HSE predicts that Sc4Ru3Co intermetallic (space group I4/mmm) has a density of states within about 0.4 eV of the Fermi level of 0.480 states/eV per atom.
LDA gives Y4AgZn intermetallic (space group P4/mmm) a density of states within about 0.4 eV of the Fermi level of 1.260 states/eV per atom.
r2SCAN+rVV10 predicts that Rh substituting for Co in Sc2CoGa (space group P4/mmm) (1 in 8) has a density of states within about 0.4 eV of the Fermi level of 0.434 states/eV per atom, a spin polarisation near the Fermi level of 22.72 %, a net spin moment of the cell of 6.197 μB and a largest spin moment on one atom of 1.503 μB.
r²SCAN predicts that an iron-for-palladium substitution (8-fold site) in CoPd3Se6 (cobalt palladium selenide) (space group R-3) (1 in every 12 substituted) has a density of states within about 0.4 eV of the Fermi level of 0.489 states/eV per atom, a spin polarisation near the Fermi level of -6.37 %, a net spin moment of the cell of 3.221 μB and a largest spin moment on one atom of 3.130 μB.
r²SCAN gives a silver-for-tungsten substitution in WGe2 (tungsten germanide) (space group I4/mmm) (1 in every 9 substituted) a density of states within about 0.4 eV of the Fermi level of 0.215 states/eV per atom.
vdW-DF-C09 predicts that Mg2Sc3Hf intermetallic (space group P4/mmm) has a density of states within about 0.4 eV of the Fermi level of 1.105 states/eV per atom.
HSE gives neutral scandium on the gold site (8-fold site) in Sc4Au3In intermetallic (space group R-3m) (32-atom simulation cell) a density of states within about 0.4 eV of the Fermi level of 0.566 states/eV per atom.
GGA-PBEsol gives Ge substituting for Sb in Y3Sb2S (space group P-3m1) (1 in 8) a density of states within about 0.4 eV of the Fermi level of 0.281 states/eV per atom.
LDA predicts that Ir3Co4Ag intermetallic (space group P2/m) has a density of states within about 0.4 eV of the Fermi level of 1.354 states/eV per atom, a spin polarisation near the Fermi level of -24.66 % and a largest spin moment on one atom of 1.659 μB.
r2SCAN+SOC predicts that a hafnium-for-zirconium substitution in CrB-type ZrSi (1 in every 12 substituted) has a density of states within about 0.4 eV of the Fermi level of 0.316 states/eV per atom.
GGA-PBEsol predicts that a magnesium-for-strontium substitution in BaSr2Ca3 intermetallic (space group P4/mmm) (1 in every 8 substituted) has a density of states within about 0.4 eV of the Fermi level of 1.404 states/eV per atom.
HSE06+D3(BJ) predicts that a bromine-for-selenium substitution (site 3 of 5) in NbMo3S3Se5 (space group Cm) (1 in every 10 substituted) has a density of states within about 0.4 eV of the Fermi level of 0.158 states/eV per atom.
r²SCAN predicts that a tin-for-arsenic substitution in UAs (uranium arsenide) (space group Pm-3m) (1 in every 16 substituted) has a density of states within about 0.4 eV of the Fermi level of 1.159 states/eV per atom, a spin polarisation near the Fermi level of 79.47 %, a net spin moment of the cell of 46.62 μB and a largest spin moment on one atom of 2.803 μB.
r²SCAN gives a sulfur-for-bismuth substitution in InBi intermetallic (space group P4/nmm) (1 in every 16 substituted) (remark: doubtful: it relaxed to a cell whose proportions differ from the given one's by over 8%) a density of states within about 0.4 eV of the Fermi level of 0.282 states/eV per atom.
As measured, V2O3 (R-3c) has an ordered moment of 1.2 μB (for V). TASK predicts that corundum-type V2O3 has a density of states within about 0.4 eV of the Fermi level of 0.605 states/eV per atom, a spin polarisation near the Fermi level of 100 % and a largest spin moment on one atom of 2.047 μB.
GGA-PBEsol predicts that a vanadium-for-titanium substitution in cubic TiAl3 (1 in every 8 substituted) has a density of states within about 0.4 eV of the Fermi level of 0.600 states/eV per atom.